DFT results

At the DD-RSH-CAM level, interstitial Zn in CuAu-ordered GaAlAs2 in P-4m2 (an ordered alloy) shows a Zn–As nearest-neighbour bond length for charge +2 of 2.50 Å, a Zn–As nearest-neighbour bond length for charge +1 of 2.53 Å and a Zn–Al nearest-neighbour bond length for charge 0 of 2.57 Å.
At the HSE06 level, an O vacancy holding one H (charge 0; as H on metal; the missing O was bonded to 1 In and 2 Zn; nearest metals Zn at 1.8 Å, Zn at 2.0 Å, In at 2.1 Å, In at 3.2 Å and Zn at 3.3 Å) in amorphous In-Zn oxide (In:Zn = 1:2) (remark: not checked against measurements; a learned potential made the glass; it may ionize in a larger cell) shows an energy of charge state q minus the mean energy of states q−1 and q+1 (q is never stable when positive) of 0.72 eV.
According to HSE06, wurtzite AlN co-doped with Sr (8.33% of cation sites) and Sn (8.33% of cation sites) (σ = 0, monodomain, single SQS configuration, Al₄₀Sr₄Sn₄N₄₈) (remark: the same calculation in r2SCAN+rVV10 missed its lab check) has a 33 component of the piezoelectric strain tensor d of 6.0 pm/V, a 31 component of the piezoelectric strain tensor d of -2.6 pm/V, a 15 component of the piezoelectric strain tensor d of -4.2 pm/V and a substrate-clamped piezoelectric response d33,f along c of 4.19 pm/V.
At the r2SCAN+rVV10//rev-vdW-DF2 level, CHCO on Rh(111) with 6.0 preadsorbed O atoms per nm² (1.01 nm² of surface per periodic cell) (remark: the same calculation in rev-vdW-DF2 missed its lab check on clean surfaces; the slab's lower magnetic state isn't used) shows a formation energy (gas-phase references: CH₄, H₂O, H₂) of 3.24 eV and an adsorption energy difference from the bare surface (positive if weaker) of 0.53 eV.
At the ωB97X-D3(BJ) level, gaseous BCl2(StBu) (name: (tert-butanethiolato)dichloroborane) shows a ZPE of 3.584 eV.
At the B2GP-PLYP-D3(BJ)//ωB97X-D3(BJ) level, the gas-phase DEA reaction GaBr₃(CO) + e⁻ → GaBr₂(CO) + Br⁻ (remark: not checked against measurements) shows a thermochemical threshold at 0 K of 0.39 eV.
According to ωB97X-D3(BJ), gaseous ZrCl3(OPh)⁻ (doublet, anion of: trichloro(phenoxo)zirconium) has a net Hirshfeld charge on the Zr atom of 0.43 e, a Hirshfeld charge on each Cl atom of -0.34 e, a Hirshfeld charge on the phenoxo ligand of -0.40 e, a Hirshfeld spin population on the Zr atom of 0.84, a Hirshfeld spin population on each Cl atom of 0.04 and a Hirshfeld spin population on the phenoxo ligand of 0.04.
At the LDA level, wurtzite ZnO with Na on 8.33% of the cation sites and Y on 8.33% of the cation sites (stress-free, one quasi-random Zn40Na4Y4O48 cell) (remark: not checked against measurements) shows an ε_⊥^S (static, E ⊥ c) of 9.62 and an ε_33^S (static) of 11.54.